First-principles data

We ran r²SCAN on Ba3In [P6_3/mmc] and found that its plasma frequency is 1.74 eV, its root-mean-square Fermi velocity is 3.67 ×10⁵ m/s, its ρ0λ product is 63.0 ×10⁻¹⁶ Ω m², its minimum plasma energy ħω_p is 1.38 eV, its highest plasma frequency ωp in any direction is 2.30 eV and its product of resistivity and electron mean free path along the most favourable axis is 38.8 ×10⁻¹⁶ Ω m².
We ran r²SCAN on Y4Ni3Ag [Pmm2] and found that its 4d orbital population per Y atom (occupied states) is 2.1, its yttrium 4d band centre (filled states only, Fermi level at zero) is -1.84 eV, its 3d orbital population per Ni atom (occupied states) is 8.9, its nickel 3d band centre (filled states only, Fermi level at zero) is -1.69 eV, its 4d orbital population per Ag atom (occupied states) is 9.7 and its silver 4d band centre (filled states only, Fermi level at zero) is -5.73 eV.
When As2Ni2Y [I4/mmm] is calculated with r²SCAN, the cell volume per atom is 16 Å^3/atom.
We ran r²SCAN on AlGe3Ni4 [Cm] and found that its Im ε_inter at ħω = 3 eV is 11 and its Im ε_inter at ħω = 5 eV is 13.